Simulation summary

Compound  Space group  Case  Theory  Remark  Result
Rh2CoNiTi2Al2  Cmmm  -  PBEsol  -  density 7.496 g/cm³; mean distance to the nearest neighbour 2.551 Å; lattice constant a 8.408 Å; lattice constant b 8.461 Å; lattice constant c 2.947 Å; mean distance from Al to its 8 nearest neighbours 2.572 Å
Hf2ZrTiN4  P2/m  -  PBEsol  -  density of states within about 0.4 eV of the Fermi level 0.378 states/eV per atom
GaAl2(001) slab  I4/mmm  5.9 Å slab  LDA  -  computed band gap 0.00 eV
In5P2As2Sb(100) slab  I-4m2  8.6 Å slab  LDA  -  computed band gap 0.67 eV
TiVSi4(010) slab  P21/m  5.3 Å slab  LDA  -  density of states within about 0.2 eV of the Fermi level 0.591 states/eV per atom
HfTiSe2Te2  P3m1  neutral Te-on-Se antisite defect (Te_{Se}) (next to 3 Ti), vs. pure elements, 24 atoms/cell  LDA  doubtful: it includes the strain energy of another functional's geometry  formation energy 0.53 eV
AlBN2(11-20) slab  P3m1  10.0 Å slab  PBEsol  -  electron affinity 2.47 eV
Sn2SSe3  Cm  -  r2SCAN+D3(BJ)  -  lattice constant a 13.96 Å; lattice constant b 3.787 Å; lattice constant c 6.549 Å; density 5.496 g/cm³; mean distance to the nearest neighbour 2.649 Å; β of the conventional cell 117.9 °
Sc2ZrAs2Se2  Pmmm  neutral Se-on-As antisite defect (Se_{As}) (4-fold site), calculated in a cell of 28 atoms  LDA  -  mean outward shift of the defect site's first shell of neighbours 0.015 Å; largest shift of a host atom 0.029 Å
Al4AsSb3  R3m  under +3% of biaxial strain in the (0001) plane ({111} on the underlying cubic axes)  PBEsol  -  computed widest gap near the Fermi level 0.250 eV; computed gap between filled and empty levels 0.250 eV
Fe2PCl  P4mm  -  rev-vdW-DF2  -  net magnetic moment 1.06 μB/atom
SrCaTi2O6(100) slab  I-42m  10.8 Å slab  PBEsol  -  ionization energy 6.33 eV